DFT results

crystal  symmetry  system  functional  remark  highest Γ-point phonon frequency [cm^-1]
AlPd₂Pt₂  C2/m  -  MACE-MPA-0 (machine-learned potential)  without LO-TO splitting  203
TaMo3  Immm  +4.5% shear strain between [010] and [001]  HSE06  without LO-TO splitting  278